{"formula": "AlBAs2", "sg": "P-4m2", "xc": "DFT (r2SCAN)", "remark": "doubtful: the cell and its end members may not have kept one structure", "energy of mixing ΔE_mix (reference states: BAs and AlAs, both in space group F-43m) [meV/atom]": 233.5}